Cu₂I₃ in Cc, Hg atom occupying a Cu lattice site (site 2 of 2), 1 out of 12 by r2SCAN+SOC -> density of states within about 0.4 eV of the Fermi level 0.738 states/eV per atom
BiLa₂Te (11-20) in R-3m, d_slab = 4.6 Å by HSE -> calculated band gap 0.00 eV
MgHf3Pd4 in P4/mmm, neutral Hf-on-Pd antisite, 32-atom cell, from the pure elements by MACE-MPA-0 (machine-learned potential) -> defect formation energy 1.90 eV
BiHf₂Sc₂As in Imma by GGA-PBEsol -> volume 21.3 Å³/atom
ZnPdMgSr in R3m, K atom occupying a Sr lattice site, 1 out of 13 by GGA-PBEsol -> substitution energy 1.24 eV
Sb₅Se₈ (001) in F-43m, d_slab = 11.7 Å by HSEsol -> work function 4.86 eV
NiFeLa₂Ge₄ in Amm2, neutral missing Ni atom, supercell size: 32 atoms by r²SCAN -> density of states within about 0.4 eV of the Fermi level 0.507 states/eV per atom, spin polarisation near the Fermi level -20.10 %, net spin moment of the cell 9.81 μB, largest spin moment on one atom 2.452 μB
Sn₂Ge₅Si₅ in P-4m2, neutral antisite Ge on the Si sublattice (next to 4 Sn), supercell size: 48 atoms by r²SCAN -> mean outward shift of the defect site's first shell of neighbours 0.030 Å, largest shift of a host atom 0.030 Å
InGaZnO4 in R3m, Ca substituting for Zn, 1 in 4 by LDA (remark: doubtful: it includes the strain energy of another functional's geometry) -> substitution energy -2.83 eV
SnGa₂ZnN₄ in I-4, neutral antisite Sn on the Zn sublattice, supercell size: 40 atoms by r²SCAN -> calculated widest gap near the Fermi level 0.896 eV, calculated gap between filled and empty levels 0.049 eV
BaBi2F12 in P-1 by HISS -> calculated band gap 5.81 eV
Sn₂Cs₂O₃ in R-3m, neutral missing Cs atom (site 1 of 2), 28-atom supercell, referenced to the pure elements by r2SCAN+rVV10 -> defect formation energy 3.30 eV